First-principles data

r2SCAN+rVV10 predicts that BiCo$_3$ [Pmna] has an E$_f$ of 0.07 eV atom⁻¹.
r²SCAN gives Ga$_2$MgGeN$_4$ [Pmn2$_1$] an E$_f$ of -0.69 eV atom⁻¹.
r²SCAN predicts that Hf$_2$MgO$_5$ [Cmcm] has an E$_f$ of -3.55 eV atom⁻¹.
r²SCAN predicts that Zn$_3$Ba$_3$N$_4$ [Cm] (NSP calculation) has an E$_f$ of -0.37 eV atom⁻¹.
r²SCAN gives Al$_2$CuNiCo$_2$Zr$_2$ [P-4m2] (NSP calculation) an E$_f$ of -0.43 eV atom⁻¹.
r2SCAN+U predicts that TiFeCu$_4$O$_6$ [Cm] has an E$_f$ of -1.49 eV atom⁻¹.
r²SCAN gives GaAgAu$_2$ [P6$_3$/mmc] an E$_f$ of -0.06 eV atom⁻¹.
r²SCAN gives Ti3Nb2Sb [Ama2] an E$_f$ of -0.27 eV atom⁻¹.
r²SCAN predicts that Ga7Ge2 [Pmna] has an E$_f$ of 0.04 eV atom⁻¹.
PBEsol gives CaNiPd2 [P4/mmm] an E$_f$ of -0.24 eV atom⁻¹.
r2SCAN+rVV10 predicts that AuSbS$_3$ [Pbcm] has an E$_f$ of -0.16 eV atom⁻¹.
r2SCAN+U predicts that V$_2$AlO$_5$ [C2/c] has an E$_f$ of -2.69 eV atom⁻¹.
r2SCAN+rVV10 gives GeSb2O7 [P-4m2] an E$_f$ of -1.33 eV atom⁻¹.
r²SCAN gives In$_2$AuAsTe$_2$ [I-42m] an E$_f$ of -0.35 eV atom⁻¹.
r²SCAN gives Al$_8$Mn$_4$La [I4/mmm] an E$_f$ of -0.34 eV atom⁻¹.
r2SCAN+U+rVV10 gives K2VO(SeO4)2 [P212121] an E$_f$ of -1.55 eV atom⁻¹.